Calculated properties

HSE predicts that a neutral v_V center (next to 6 Mo, 4 Nb and 4 V) in Mo5V5Nb2 (space group C2/m, #12) (36-atom cell, from the pure elements) (remark: doubtful: it includes the strain energy of another functional's geometry) has a defect formation energy of 4.4 eV.
optB86b-vdW predicts that a Ni_Fe center in Al6Fe (space group Cmcm, #63) (1 in 4) (remark: doubtful: it includes the strain energy of another functional's geometry) has a substitution energy of 0.5 eV.